Simulation summary

reaction Co(EtCp)2(g) → Co(s) + 5/3 cyclo[C(CHCH3)CHCHCHCH](g) + 7/6 C2H4(g) | RPBE//rev-vdW-DF2 (remark: this method missed its lab check, putting depositions too far uphill) | electronic energy of reaction: 1.32 eV | reaction free energy ΔG(T = 200 °C, p_i = 1 bar for each gas): -0.35 eV | reaction free energy ΔG(T = 300 °C, p_i = 1 bar for each gas): -0.66 eV | reaction free energy ΔG(T = 400 °C, p_i = 1 bar for each gas): -0.98 eV
reaction 3 MoO2Cl2(g) → Mo(s) + 2 MoOCl3(g) + 2 O2(g) | RPBE//rev-vdW-DF2 (remark: this method missed its lab check, putting depositions too far uphill) | electronic energy of reaction: 10.39 eV | reaction free energy ΔG(T = 200 °C, p_i = 1 bar for each gas): 9.43 eV | reaction free energy ΔG(T = 300 °C, p_i = 1 bar for each gas): 9.24 eV | reaction free energy ΔG(T = 400 °C, p_i = 1 bar for each gas): 9.05 eV
reaction Rh(EtCp)(chd)(g) + 9/2 CH3CH(CH3)OH(g) → Rh(s) + 9/2 CH3C(CH3)O(g) + 13/2 C2H4(g), chd: 1,3-cyclohexadiene | RPBE//rev-vdW-DF2 (remark: this method missed its lab check, putting depositions too far uphill) | electronic energy of reaction: 2.96 eV | reaction free energy ΔG(T = 200 °C, p_i = 1 bar for each gas): -2.57 eV | reaction free energy ΔG(T = 300 °C, p_i = 1 bar for each gas): -3.58 eV | reaction free energy ΔG(T = 400 °C, p_i = 1 bar for each gas): -4.59 eV
reaction 2/3 Ru3(CO)12(g) + Si3H8(g) → Ru2Si3(s) + 8 CO(g) + 4 H2(g) | rev-vdW-DF2 (remark: this method missed its lab check, putting depositions too far uphill) | electronic energy of reaction: 2.63 eV | reaction free energy ΔG(T = 200 °C, p_i = 1 bar for each gas): -4.39 eV | reaction free energy ΔG(T = 300 °C, p_i = 1 bar for each gas): -5.72 eV | reaction free energy ΔG(T = 400 °C, p_i = 1 bar for each gas): -7.03 eV
the reaction MoCl5(g) + Si2Cl6(g) + 11/2 H2(g) → MoSi2(s) + 11 HCl(g) | rev-vdW-DF2 (remark: this method missed its lab check, putting depositions too far uphill) | electronic energy of reaction: 3.60 eV | reaction free energy ΔG(T = 200 °C, p_i = 1 bar for each gas): 1.19 eV | reaction free energy ΔG(T = 300 °C, p_i = 1 bar for each gas): 0.69 eV | reaction free energy ΔG(T = 400 °C, p_i = 1 bar for each gas): 0.20 eV
reaction Rh(Me-amd)(CO)2(g) + [Al(CH3)2Cl]2(g) + 2 H2(g) → RhAl(s) + Al(Me-amd)Cl2(g) + 2 CO(g) + 4 CH4(g), Me-amd: N,N'-dimethylacetamidinate | RPBE//rev-vdW-DF2 (remark: this method missed its lab check, putting depositions too far uphill) | electronic energy of reaction: -4.07 eV | reaction free energy ΔG(T = 200 °C, p_i = 1 bar for each gas): -5.60 eV | reaction free energy ΔG(T = 300 °C, p_i = 1 bar for each gas): -5.96 eV | reaction free energy ΔG(T = 400 °C, p_i = 1 bar for each gas): -6.30 eV
reaction RuCp2(g) + 25/2 O2(g) → Ru(s) + 10 CO2(g) + 5 H2O(g) | rev-vdW-DF2 (remark: this method missed its lab check, putting depositions too far uphill) | electronic energy of reaction: -52.77 eV | reaction free energy ΔG(T = 200 °C, p_i = 1 bar for each gas): -53.22 eV | reaction free energy ΔG(T = 300 °C, p_i = 1 bar for each gas): -53.39 eV | reaction free energy ΔG(T = 400 °C, p_i = 1 bar for each gas): -53.58 eV
reaction Mo3Si(s) + MoO2Cl2(g) → MoCl2(s) + SiO2(s) + 3 Mo(s) | rev-vdW-DF2 (remark: this method missed its lab check, putting depositions too far uphill) | electronic energy of reaction: -3.62 eV | reaction free energy ΔG(T = 200 °C, p_i = 1 bar for each gas): -2.40 eV | reaction free energy ΔG(T = 300 °C, p_i = 1 bar for each gas): -2.17 eV | reaction free energy ΔG(T = 400 °C, p_i = 1 bar for each gas): -1.94 eV